{"compound": "(113) Al₈PdY₂ surface", "space_group": "P4/mmm", "system": "terminated by 2 Al, with YAl beneath", "method": "r2SCAN", "outward relaxation of surface Al atoms relative to the slab center [Å]": 0.02}
{"compound": "SrCu2(SeO3)2Cl2", "space_group": "P21", "system": "(100) surface, ending in O over SrSeCl", "method": "r2SCAN", "outward relaxation of surface O atoms relative to the slab center [Å]": -0.15}
{"compound": "(0001) AsP₂Sc₃ surface", "space_group": "P3̄m1", "system": "terminated by half a layer of As, with Sc beneath", "method": "r2SCAN", "outward relaxation of surface As atoms relative to the slab center [Å]": -0.04}
{"compound": "(112̄0) rhabdophane-type neodymium(III) phosphate surface", "system": "terminated by half a layer of O, with half a layer of O, half a layer of Nd₂P₂, half a layer of O, 2 O, half a layer of O and NdP beneath", "method": "r2SCAN", "outward relaxation of surface O atoms relative to the slab center [Å]": -0.09}
{"compound": "TaRh2", "space_group": "Pnma", "system": "(001) surface, ending in Rh over Ta", "method": "r2SCAN", "outward relaxation of surface Rh atoms relative to the slab center [Å]": -0.20}
{"compound": "(101̄1) GeN₃Sr₃ surface", "space_group": "R3̄", "system": "Sr-terminated, with N beneath", "method": "r2SCAN", "outward relaxation of surface Sr atoms relative to the slab center [Å]": -0.11}
{"compound": "(010) MgO₃Zn₂ surface", "space_group": "Imm2", "system": "ZnO-terminated, with MgO beneath", "method": "r2SCAN", "outward relaxation of surface O atoms relative to the slab center [Å]": -0.04, "outward relaxation of surface Zn atoms relative to the slab center [Å]": -0.22}
{"compound": "silicon ditelluride (SiTe₂)", "space_group": "Ibam", "system": "(010) slab, Te-terminated, with Si beneath", "method": "r²SCAN+rVV10", "outward relaxation of surface Te atoms relative to the slab center [Å]": 0.10}
{"compound": "Y4Ag2GaAl", "space_group": "R-3m", "system": "(10-11) surface, ending in half a plane of Al over Y", "method": "r2SCAN", "outward relaxation of surface Al atoms relative to the slab center [Å]": -0.30}
{"compound": "(103) Ba₃O₆Y₂ surface", "space_group": "I4/mmm", "system": "Ba-terminated, with 2 O beneath", "method": "r2SCAN", "outward relaxation of surface Ba atoms relative to the slab center [Å]": -0.22}
{"compound": "Sr6Mg2N", "space_group": "Fm-3m", "system": "(111) surface, ending in Mg over 3 Sr", "method": "r2SCAN", "outward relaxation of surface Mg atoms relative to the slab center [Å]": -0.28}
{"compound": "titanium monoarsenide (TiAs)", "space_group": "P6₃/mmc", "system": "(0001) slab, terminated by half a layer of As, with Ti beneath", "method": "r2SCAN", "outward relaxation of surface As atoms relative to the slab center [Å]": 0.01}
{"compound": "(0001) AuMg₄Pd₃ surface", "space_group": "R3̄m", "system": "terminated by half a layer of Au, with Mg beneath", "method": "r2SCAN", "outward relaxation of surface Au atoms relative to the slab center [Å]": -0.33}
{"compound": "(110) AuBi₃O₆ surface", "space_group": "P2/m", "system": "O-terminated, with O and O beneath", "method": "r2SCAN", "outward relaxation of surface O atoms relative to the slab center [Å]": -0.33}
{"compound": "thulium trinitrate (Tm(NO₃)₃)", "space_group": "P2₁/c", "system": "(100) slab, O-terminated, with O and N beneath", "method": "r²SCAN+rVV10", "outward relaxation of surface O atoms relative to the slab center [Å]": -0.02}
{"compound": "(101̄0) AlPtZr surface", "space_group": "P6̄2m", "system": "Zr-terminated, with Pt beneath", "method": "r2SCAN", "outward relaxation of surface Zr atoms relative to the slab center [Å]": -0.23}
{"compound": "(001) Ba₃O₆Sb₂ surface", "space_group": "P1̄", "system": "Ba-terminated, with Sb beneath", "method": "r2SCAN", "outward relaxation of surface Ba atoms relative to the slab center [Å]": -0.25}
{"compound": "B19 MoRh", "space_group": "Pmma", "system": "(001) surface, ending in Rh over Mo", "method": "r2SCAN", "outward relaxation of surface Rh atoms relative to the slab center [Å]": -0.06}
{"compound": "(110) sulvanite-type copper tantalum telluride surface", "system": "terminated by half a layer of Cu₂Te₂, with CuTaTe₂ beneath", "method": "r²SCAN+rVV10", "outward relaxation of surface Cu atoms relative to the slab center [Å]": -0.37, "outward relaxation of surface Te atoms relative to the slab center [Å]": 0.02}
{"compound": "(0001) CdI2-type silicon(IV) sulfide surface", "space_group": "P3̄m1", "system": "S-terminated, with Si beneath", "method": "r²SCAN+rVV10", "outward relaxation of surface S atoms relative to the slab center [Å]": 0.00}
{"compound": "V8N", "space_group": "P42/mnm", "system": "(100) surface, ending in V over V and 2 V", "method": "r2SCAN", "outward relaxation of surface V atoms relative to the slab center [Å]": 0.04}
{"compound": "yttrium indate (YInO₃)", "space_group": "Pnma", "system": "(001) slab, O-terminated, with 2 O and Y beneath", "method": "r2SCAN", "outward relaxation of surface O atoms relative to the slab center [Å]": -1.06}
{"compound": "CuAl", "space_group": "Pnma", "system": "(100) surface, ending in Al over Cu", "method": "r2SCAN", "outward relaxation of surface Al atoms relative to the slab center [Å]": -0.28}
{"compound": "Ti2NbC2", "space_group": "C2/c", "system": "(131) surface, ending in Ti2NbC2 over Ti2NbC2", "method": "r2SCAN", "outward relaxation of surface C atoms relative to the slab center [Å]": 0.12}
{"compound": "(100) CN₂OSc₄ surface", "space_group": "I4/mmm", "system": "CN2OSc4-terminated, with CN2OSc4 beneath", "method": "r2SCAN", "outward relaxation of surface Sc atoms relative to the slab center [Å]": -0.06, "outward relaxation of surface N atoms relative to the slab center [Å]": -0.06, "outward relaxation of surface C atoms relative to the slab center [Å]": -0.03, "outward relaxation of surface O atoms relative to the slab center [Å]": -0.07}
{"compound": "SrRuO4", "space_group": "I41/a", "system": "(112) surface, ending in O over O", "method": "r2SCAN", "outward relaxation of surface O atoms relative to the slab center [Å]": 0.05}
{"compound": "(101̄0) Ag₂In₃La₃Pd surface", "space_group": "P6̄2m", "system": "La-terminated, with Ag beneath", "method": "r2SCAN", "outward relaxation of surface La atoms relative to the slab center [Å]": -0.21}
{"compound": "(H3O)2ZrF6", "space_group": "C2/c", "system": "(001) surface, ending in H over F (out of HF), half a plane of O, H (out of HF) and H", "method": "r²SCAN+rVV10", "outward relaxation of surface H atoms relative to the slab center [Å]": -0.66}
{"compound": "(103) Au₂EuSi₂ surface", "space_group": "I4/mmm", "system": "Au-terminated, with Si beneath", "method": "r2SCAN", "outward relaxation of surface Au atoms relative to the slab center [Å]": -0.29}
{"compound": "(021) ORuZr₃ surface", "space_group": "Cmcm", "system": "terminated by half a layer of O, with Zr beneath", "method": "r2SCAN", "outward relaxation of surface O atoms relative to the slab center [Å]": -0.35}
{"compound": "(100) NZr₃ surface", "space_group": "Cmme", "system": "NZr3-terminated, with NZr3 beneath", "method": "r2SCAN", "outward relaxation of surface Zr atoms relative to the slab center [Å]": -0.09, "outward relaxation of surface N atoms relative to the slab center [Å]": 0.08}
{"compound": "dysprosium oxysulfate (Dy₂O₂(SO₄))", "space_group": "C2/c", "system": "(001) slab, Dy-terminated, with O beneath", "method": "r2SCAN", "outward relaxation of surface Dy atoms relative to the slab center [Å]": -0.30}